Calculated properties

Ti4Ni5Cu in P4/mmm by r2SCAN -> shortest Ni–Cu bond length 2.49 Å, shortest Ti–Ni bond length 2.52 Å